SnSr₂SiO₆ [No. 225] was studied in a calculation of effective masses (r2SCAN on HSE06's structure, without spin-orbit coupling), where its m_h* along the lightest direction equals 1.72 m₀, its largest principal effective mass of holes equals 1.72 m₀, its splitting between the top two valence bands at the VBM equals 0.00 eV, its minimum interband spacing to the next-higher band over near-edge electron states equals 3.20 eV and its minimum splitting between the top two valence bands near the VBM equals 0.00 eV.

Within a calculation of effective masses (r2SCAN on HSE06+D3's structure, without spin-orbit coupling), Hf5Se2S13 [P21/m] is found to have a m_h* along the lightest direction of 0.40 m₀, a largest principal effective mass of holes of 2.17 m₀, a splitting between the top two valence bands at the VBM of 0.19 eV, a minimum interband spacing to the next-higher band over near-edge electron states of 0.00 eV, a minimum splitting between the top two valence bands near the VBM of 0.01 eV and an energy separation between the CBM and the opposite-spin conduction band edge of 0.00 eV.

B1 strontium oxide was studied in a calculation of effective masses (r2SCAN on HSE06's structure, without spin-orbit coupling), where its m_h* along the lightest direction equals 1.40 m₀, its largest principal effective mass of holes equals 1.40 m₀, its splitting between the top two valence bands at the VBM equals 0.00 eV, its minimum interband spacing to the next-higher band over near-edge electron states equals 4.42 eV and its minimum splitting between the top two valence bands near the VBM equals 0.00 eV.

Na₂GeTeO₆ [No. 146] was studied in a calculation of effective masses (r2SCAN on HSE06's structure, without spin-orbit coupling), where its m_h* along the lightest direction equals 13.66 m₀, its largest principal effective mass of holes equals 34.41 m₀, its splitting between the top two valence bands at the VBM equals 0.16 eV, its minimum interband spacing to the next-higher band over near-edge electron states equals 3.21 eV and its minimum splitting between the top two valence bands near the VBM equals 0.01 eV.

Within a calculation of effective masses (r2SCAN on HSE06's structure, without spin-orbit coupling), CuSi₂P₃ [No. 9] is found to have a m_h* along the lightest direction of 0.28 m₀, a largest principal effective mass of holes of 6.82 m₀, a splitting between the top two valence bands at the VBM of 0.88 eV, a minimum interband spacing to the next-higher band over near-edge electron states of 0.69 eV, a minimum splitting between the top two valence bands near the VBM of 0.23 eV and a larger of the average electron and hole effective masses in r2SCAN of 0.60 m₀.

Within a calculation of effective masses (r2SCAN on HSE06's structure, without spin-orbit coupling), Ag2PdO2 [Immm] is found to have a m_h* along the lightest direction of 0.26 m₀, a splitting between the top two valence bands at the VBM of 0.50 eV, a minimum interband spacing to the next-higher band over near-edge electron states of 1.91 eV, a minimum splitting between the top two valence bands near the VBM of 0.40 eV and a larger of the average electron and hole effective masses in r2SCAN of 0.63 m₀.

Within a calculation of effective masses (r2SCAN on HSE06's structure, without spin-orbit coupling), TlRbH₂S₂ [No. 87] is found to have a m_h* along the lightest direction of 1.22 m₀, a largest principal effective mass of holes of 1.46 m₀, a splitting between the top two valence bands at the VBM of 0.15 eV, a minimum interband spacing to the next-higher band over near-edge electron states of 0.81 eV and a minimum splitting between the top two valence bands near the VBM of 0.02 eV.

Within a calculation of effective masses (r2SCAN on HSE06's structure, without spin-orbit coupling), TlCs₃F₄ [No. 221] is found to have a m_h* along the lightest direction of 0.93 m₀, a largest principal effective mass of holes of 0.93 m₀, a splitting between the top two valence bands at the VBM of 1.34 eV, a minimum interband spacing to the next-higher band over near-edge electron states of 0.54 eV, a minimum splitting between the top two valence bands near the VBM of 1.11 eV and a larger of the average electron and hole effective masses in r2SCAN of 0.93 m₀.

Within a calculation of effective masses (r2SCAN on HSE06's structure, without spin-orbit coupling), TlCuSi₂P₄ [No. 82] is found to have a m_h* along the lightest direction of 0.49 m₀, a largest principal effective mass of holes of 0.66 m₀, a splitting between the top two valence bands at the VBM of 0.16 eV, a minimum interband spacing to the next-higher band over near-edge electron states of 0.63 eV, a minimum splitting between the top two valence bands near the VBM of 0.08 eV and a larger of the average electron and hole effective masses in r2SCAN of 0.59 m₀.

LiBeP [P4/nmm] was studied in a calculation of effective masses (r2SCAN on HSE06's structure, without spin-orbit coupling), where its m_h* along the lightest direction equals 0.30 m₀, its largest principal effective mass of holes equals 0.96 m₀, its splitting between the top two valence bands at the VBM equals 0.65 eV, its minimum interband spacing to the next-higher band over near-edge electron states equals 1.20 eV, its minimum splitting between the top two valence bands near the VBM equals 0.00 eV and its larger of the average electron and hole effective masses in r2SCAN equals 0.39 m₀.

KMgP [P4/nmm] was studied in a calculation of effective masses (r2SCAN on HSE06's structure, without spin-orbit coupling), where its m_h* along the lightest direction equals 0.65 m₀, its largest principal effective mass of holes equals 13.87 m₀, its splitting between the top two valence bands at the VBM equals 0.00 eV, its minimum interband spacing to the next-higher band over near-edge electron states equals 0.19 eV, its minimum splitting between the top two valence bands near the VBM equals 0.00 eV and its larger of the average electron and hole effective masses in r2SCAN equals 0.96 m₀.

Within a calculation of effective masses (r2SCAN on HSE06's structure, without spin-orbit coupling), GaAcO₃ [No. 167] is found to have a m_h* along the lightest direction of 0.80 m₀, a largest principal effective mass of holes of 1.90 m₀, a splitting between the top two valence bands at the VBM of 0.71 eV, a minimum interband spacing to the next-higher band over near-edge electron states of 1.12 eV and a minimum splitting between the top two valence bands near the VBM of 0.11 eV.

CuAlGe2As4 [I-4] was studied in a calculation of effective masses (r2SCAN on HSE06's structure, without spin-orbit coupling), where its m_h* along the lightest direction equals 0.36 m₀, its largest principal effective mass of holes equals 0.37 m₀, its splitting between the top two valence bands at the VBM equals 0.04 eV, its minimum interband spacing to the next-higher band over near-edge electron states equals 0.28 eV, its minimum splitting between the top two valence bands near the VBM equals 0.00 eV and its energy separation between the CBM and the opposite-spin conduction band edge equals 0.00 eV.

Within a calculation of effective masses (r2SCAN on HSE06's structure, without spin-orbit coupling), Ruddlesden–Popper Sn₂Ba₃O₇ is found to have a m_h* along the lightest direction of 2.44 m₀, a largest principal effective mass of holes of 4.30 m₀, a splitting between the top two valence bands at the VBM of 0.37 eV, a minimum interband spacing to the next-higher band over near-edge electron states of 1.74 eV, a minimum splitting between the top two valence bands near the VBM of 0.00 eV and an energy separation between the CBM and the opposite-spin conduction band edge of 0.00 eV.

Within a calculation of effective masses (r2SCAN on HSE06's structure, without spin-orbit coupling), CuBO2 [I-42d] is found to have a m_h* along the lightest direction of 6.80 m₀, a largest principal effective mass of holes of 47.08 m₀, a splitting between the top two valence bands at the VBM of 0.19 eV, a minimum interband spacing to the next-higher band over near-edge electron states of 3.31 eV and a minimum splitting between the top two valence bands near the VBM of 0.00 eV.

magnesium nickel hydride [No. 114] was studied in r²SCAN, where its m_h* along the lightest direction equals 0.53 m₀, its largest principal effective mass of holes equals 1.61 m₀, its hole DOS mass equals 1.22 m₀, its splitting between the top two valence bands at the VBM equals 1.23 eV, its minimum splitting between the top two valence bands near the VBM equals 1.13 eV and its splitting between the spin-up and spin-down valence band maxima equals 0.00 eV.

Within a calculation of effective masses (r2SCAN on HSE06's structure, without spin-orbit coupling), Cd2P3Cl [C2/c] is found to have a m_h* along the lightest direction of 0.40 m₀, a largest principal effective mass of holes of 0.81 m₀, a splitting between the top two valence bands at the VBM of 0.82 eV, a minimum interband spacing to the next-higher band over near-edge electron states of 1.03 eV, a minimum splitting between the top two valence bands near the VBM of 0.46 eV and a larger of the average electron and hole effective masses in r2SCAN of 0.60 m₀.

CaGaSiN3 [Cc] was studied in a calculation of effective masses (r2SCAN on HSE06's structure, without spin-orbit coupling), where its m_h* along the lightest direction equals 1.49 m₀, its largest principal effective mass of holes equals 6.34 m₀, its splitting between the top two valence bands at the VBM equals 0.18 eV, its minimum interband spacing to the next-higher band over near-edge electron states equals 0.13 eV and its minimum splitting between the top two valence bands near the VBM equals 0.05 eV.

zinc orthotellurate [No. 146] was studied in a calculation of effective masses (r2SCAN on HSE06's structure, without spin-orbit coupling), where its m_h* along the lightest direction equals 2.91 m₀, its largest principal effective mass of holes equals 7.17 m₀, its splitting between the top two valence bands at the VBM equals 0.10 eV, its minimum interband spacing to the next-higher band over near-edge electron states equals 4.28 eV and its minimum splitting between the top two valence bands near the VBM equals 0.00 eV.

Within a calculation of effective masses (r2SCAN on HSE06's structure, without spin-orbit coupling), GaZn₂SbO₆ [No. 146] is found to have a m_h* along the lightest direction of 2.82 m₀, a largest principal effective mass of holes of 5.34 m₀, a splitting between the top two valence bands at the VBM of 0.01 eV, a minimum interband spacing to the next-higher band over near-edge electron states of 4.27 eV and a minimum splitting between the top two valence bands near the VBM of 0.00 eV.

scandium oxybromide [No. 59] was studied in r2SCAN+D4, where its m_h* along the lightest direction equals 0.71 m₀, its splitting between the top two valence bands at the VBM equals 0.09 eV and its average in-plane hole effective mass equals 1.15 m₀.

WHgBa₂O₆ [No. 225] was studied in a calculation of effective masses (r2SCAN on HSE06's structure, without spin-orbit coupling), where its m_h* along the lightest direction equals 0.64 m₀, its largest principal effective mass of holes equals 0.64 m₀, its splitting between the top two valence bands at the VBM equals 0.00 eV, its minimum interband spacing to the next-higher band over near-edge electron states equals 0.32 eV and its minimum splitting between the top two valence bands near the VBM equals 0.00 eV.

CdGeSiO₅ [No. 4] was studied in a calculation of effective masses (r2SCAN on HSE06's structure, without spin-orbit coupling), where its m_h* along the lightest direction equals 10.16 m₀, its largest principal effective mass of holes equals 13.73 m₀, its splitting between the top two valence bands at the VBM equals 0.26 eV, its minimum interband spacing to the next-higher band over near-edge electron states equals 2.49 eV and its minimum splitting between the top two valence bands near the VBM equals 0.01 eV.

Within a calculation of effective masses (r2SCAN on HSE06+D3's structure, without spin-orbit coupling), SnKAs [No. 160] is found to have a m_h* along the lightest direction of 0.16 m₀, a largest principal effective mass of holes of 2.67 m₀, a splitting between the top two valence bands at the VBM of 0.76 eV, a minimum interband spacing to the next-higher band over near-edge electron states of 1.48 eV and a minimum splitting between the top two valence bands near the VBM of 0.60 eV.